Simulation summary

| Compound | Space group | System | Functional | Remark | Arsenic-75 quadrupolar coupling constant C$_{Q}$ [MHz] |
|---|---|---|---|---|---|
| zinc-blende GaAs | F-43m | B on Ga's site next to Ga on As's site, charge -1, spin 1/2, about Cs symmetry, nucleus: As with 4 Ga at 2.45 to 2.46 Å, 4.1 Å from the atom with the most spin, mean of 2 alike | r2SCAN on HSE06 geometries | rough, as it's sensitive to the k-mesh | -15.4 |